{"formula": "Si14.1Al13.4Sc9Mg2.8O52.8N7.9 glass", "xc": "r2SCAN", "remark": "a learned potential made the glass", "formation energy [eV/atom]": -2.890}
{"formula": "Si23.8La12.2O60.1N3.8 glass", "xc": "r2SCAN", "remark": "a learned potential made the glass", "formation energy [eV/atom]": -3.077}
{"formula": "Si21.7La9.9Sr7.9O49N11.5 glass", "xc": "r2SCAN", "remark": "a learned potential made the glass", "formation energy [eV/atom]": -2.840}
{"formula": "amorphous Si37Al36Sc27 oxynitride with 25% N", "xc": "r2SCAN", "remark": "a learned potential made the glass", "formation energy [eV/atom]": -2.680}
{"formula": "silicon aluminum lanthanum oxide glass (Si0.44Al0.33La0.23O1.72)", "xc": "r2SCAN", "remark": "a learned potential made the glass", "formation energy [eV/atom]": -3.184}
{"formula": "Si-Al-O glass (cation ratio Si:Al = 88:12)", "xc": "r2SCAN", "remark": "a learned potential made the glass", "formation energy [eV/atom]": -2.914}